PBE run on FePd (iron palladium) (space group P6_3/mmc) finished: formation energy = 0.00 eV/atom
PBEsol run on Al2GaSb3 (space group P3m1), at a pressure of 1 GPa finished: minimum optical phonon frequency ω_min at the Γ point (imaginary modes negative) = 42.44 1/cm
PBE+U run on Co2NiK4O6 (space group C2/m) finished: max. atomic spin moment ms = 1.820 μB
PET-OMAD-S (machine-learned potential) run on ordered In0.5Ga0.5P (space group P-4m2), with the lattice vectors of InGaAs2 finished: elastic stiffness c44 = 39.59 GPa, Poisson's ratio (Voigt–Reuss–Hill average) = 0.184, longitudinal sound velocity vl (polycrystalline) = 4.603 km/s, vt (polycrystal) = 2.863 km/s, θD from elastic constants = 319.5 K